Calculated properties

[HSE06] AuAlSe2 [C2/m]: calculated electronic band gap = 1.95 eV
[PBEsol] Co [P6/mmm], (0001) face, 5.6 Å thick: nearest-neighbor distance averaged over all atoms = 2.252 Å, distance between the top and bottom atomic planes of the slab = 4.503 Å, closest atom–atom distance = 2.251 Å
[PBEsol] GdNi4As2 [P42/mnm]: heat of formation = -0.67 eV per atom
[HSE06] IrNi4 [I4/m], (100) surface, 8.4 Å film: calculated electronic band gap = 0.00 eV